DFT results

lead selenide (111)/strontium germanate (10-1) was studied in r2SCAN+rVV10 with HSE06 band edges (remark: this method missed its lab check), where its conduction offset (film less substrate) equals -1.34 eV.
Mn_Pt in BaLa2PtO5 in P4/mbm, tetragonal (under the most favorable growth conditions for the defect) was studied in r2SCAN with HSE06 band edges, where its formation energy with Fermi level in mid gap equals 1.44 eV.
CaB2S4 in Pbcn, orthorhombic (at T = 300 K) was studied in r²SCAN, where its four phonon percent of heat carrying phonons scattering equals 11 and its tunnelling percent of conductivity equals 16.
Sc2NiIrIn4 in Amm2, orthorhombic was studied in r²SCAN, where its quadrupole coupling size (Ir) equals 134 MHz and its highest NQR line (Ir) equals 67.9 MHz.